r2SCAN run on Cu₂MgSiSe₄ (Pmn2₁) finished: formation energy = -0.6 eV per atom
r²SCAN+U run on MnGaSnO₅ (Pnnm) finished: formation energy = -1.9 eV per atom
r²SCAN+rVV10 run on 2H-SiC (P63mc) finished: formation energy = -0.3 eV per atom; vs experimental value: SiC (3C, F-43m): formation enthalpy = -62.7 kJ/mol (298 K)
r2SCAN run on AcAsO (P222₁) finished: formation energy = -2.5 eV per atom
r²SCAN+U run on MgCrVO4 (Imma) finished: formation energy = -2.7 eV per atom
HSE06 run on Zn₂Ge₃O₈ (P4₃32) finished: formation energy = -1.7 eV per atom
r2SCAN run on L10 MnRh (P4/mmm) finished: formation energy = -0.4 eV per atom
HSE06 run on ZnO (F-43m) finished: formation energy = -1.5 eV per atom; vs experimental value: ZnO (zincite, P63mc): formation enthalpy = -348.3 kJ/mol (298 K)